Simulation summary

compound  symmetry  method  remark  result
SrNi3B3  C2/m  r²SCAN  -  shear modulus 51 GPa; Young's modulus (Y) 133 GPa
CuMnInO4  P2/m  r²SCAN+U  -  mass per unit volume 6.06 g/cm³; energy relative to competing phases 31 meV per atom
Mn2AlO5(OH)  Pmn21  r²SCAN  -  mass per unit volume 4.67 g/cm³; energy relative to competing phases 17 meV per atom; cohesive energy (E_coh) 5.13 eV/atom
Ba2NiThO6  Fm-3m  HSE  -  theoretical band gap 2.64 eV
La2Co4Cu5Ag  Cmmm  r²SCAN  the magnetic order is undecided  maximum atomic magnetic moment μ_max 1.74 μB; magnetization 0.17 T; magnitude of the spin polarization at the Fermi level 2 %; energetic preference for ferromagnetism over the lowest-lying alternative ordering -14 meV per magnetic atom
BaZrNbSe5  P1  r²SCAN  -  theoretical band gap 0.21 eV
K3CaY3Te7  P3m1  r²SCAN  -  bulk modulus K 30 GPa
Ru2IrO6  P42/mnm  r²SCAN  -  bulk modulus K 270 GPa